Calculated properties

| Formula | Case | Functional | Remark | Infrared intensity gained (per cell, as that of one line of the same height) [km/mol] |
|---|---|---|---|---|
| alpha-cristobalite SiO$_2$ (101) surface carrying 4.9 × 10¹⁴ single silanols/cm² | gain peak (mostly the antisymmetric N-H stretch of NH2 bonded to Hf) in the infrared difference spectrum (after less before, reacting groups only, field normal to the surface, 20 cm-1 line width) of the step O-HfBr3* + NH3 → O-HfBr2(NH2)* + HBr (earlier: HfBr4 binds at O-H and loses Br as HBr), 1.6 nm² cell | r²SCAN+rVV10 | not checked against measurements; the product may have lower forms | 7.8 |